{"compound": "initially bare Ge(100), with buckled dimers (p(2×2)), after adsorbing 1.6 N per nm²", "system": "1.28 nm² cell", "method": "r²SCAN+rVV10", "remark": "a rebuilt layer, which a real surface needn't reach; from a provisional projection", "initial-state average ICOHP of the back bonds to Ge left unbroken, for surface Ge that gains 1 added N neighbours [eV]": -4.67, "mean ICOHP per intact Ge–Ge back bond in the modified surface, surface Ge carrying 1 added N [eV]": -4.87}